Simulation summary

## amorphous SiO2 with 4.1 OH per nm², reaction O-[C5H13O2Si]* + HfCp2Me2 → O-Hf(C5H5)2Me* + [C5H13O2Si]Me (HfCp2Me2 = bis(cyclopentadienyl)dimethylhafnium) at a full inhibitor layer of trimethoxy(propyl)silane (bound by Si(nPr)(OMe)3 + H* → SiC5H13O2* + CH4O; 2.8 per nm²), less one molecule per cell,, 1.45 nm² cell
optB88-vdW//r2SCAN+rVV10 results
remark: not checked against measurements; a higher saddle may lie on the way; from a constrained structure, not a true saddle; one patch of a glass that a learned potential made; the slab has a lower form
transition-state energy referenced to the reactants at infinite separation: 1.37 eV
Ea from the adsorbed state: 2.44 eV

## bare Ru(0001), reaction HfCl4 → HfCl3* + Cl* at a full inhibitor layer of butylphosphonic acid (bound by BuPO3H2 → PC4H10O3* + ½ H2; 5.7 per nm²), 1.57 nm² cell
rev-vdW-DF2//r2SCAN+rVV10 results
remark: not checked against measurements; a higher saddle may lie on the way; an inhibitor lifts off the surface, over an unknown barrier; from a constrained structure, not a true saddle; includes a rearrangement of the surface; the inhibitors move aside, over an unknown barrier; the reference layer relaxed to a lower form
transition-state energy referenced to the reactants at infinite separation: 1.70 eV
Ea from the adsorbed state: 2.08 eV
increase in TS energy caused by the inhibitor, relative to the uninhibited surface, each at its best site: 4.03 eV

## clean W(110) surface, reaction SiH3(NSi2H6) → SiH2(NSi2H6)* + H* at a full inhibitor layer of aniline (bound by aniline → C6H6N* + ½ H2; 2.0 per nm²), 1.48 nm² cell
optB88-vdW//r2SCAN+rVV10 results
remark: not checked against measurements; from a constrained structure, not a true saddle
transition-state energy referenced to the reactants at infinite separation: -3.29 eV
increase in TS energy caused by the inhibitor, relative to the uninhibited surface, each at its best site: 2.08 eV

## amorphous Al2O3 film surface with an areal OH density of 7.2/nm², reaction O-H* + AlMe2(OiPr) → O-AlMe2* + iPrOH (AlMe2(OiPr) = isopropoxodimethylaluminium) at a full inhibitor layer of aniline (bound by aniline + OH* → C6H6N* + H2O; 4.5 per nm²), 1.11 nm² cell
ωB97M-V//r2SCAN+rVV10 results
remark: not checked against measurements; a higher saddle may lie on the way; one patch of a glass that a learned potential made; the slab has a lower form
transition-state energy referenced to the reactants at infinite separation: 1.85 eV
Ea from the adsorbed state: 2.46 eV
increase in TS energy caused by the inhibitor, relative to the uninhibited surface, each at its best site: 4.18 eV

## amorphous Si3N4 with 4.3 NH2 and 4.3 NH per nm², reaction N-[C4H8O]* + HfCp(NMe2)3 → N-Hf(C5H5)(NMe2)2* + [C4H8O]NMe2* (HfCp(NMe2)3 = (cyclopentadienyl)tris(dimethylamido)hafnium) at a full inhibitor layer of butanal (bound by butanal → C4H8O*; 0.9 per nm²), 1.16 nm² cell
ωB97M-V//r2SCAN+rVV10 results
remark: not checked against measurements; a structure isn't fully relaxed; from a constrained structure, not a true saddle; its edge-sharing tetrahedra may be unusually reactive; one patch of a glass that a learned potential made; the slab has a lower form
transition-state energy referenced to the reactants at infinite separation: 4.50 eV
Ea from the adsorbed state: 5.87 eV

## amorphous HfO2 film surface with an areal OH density of 6.7/nm², reaction Ru(tmm)(CO)3 → Ru(tmm)(CO)2* + CO (Ru(tmm)(CO)3 = tricarbonyl(trimethylenemethane)ruthenium) at a full inhibitor layer of acetic acid (bound by AcOH + OH* → C2H3O2* + H2O; 6.7 per nm²), 1.19 nm² cell
ωB97M-V//r2SCAN+rVV10 results
remark: not checked against measurements; a structure isn't fully relaxed; a surface atom is drawn up, over an unknown barrier; from a constrained structure, not a true saddle; one patch of a glass that a learned potential made; other bonds change too
transition-state energy referenced to the reactants at infinite separation: 4.08 eV
Ea from the adsorbed state: 4.78 eV
increase in TS energy caused by the inhibitor, relative to the uninhibited surface, each at its best site: 3.37 eV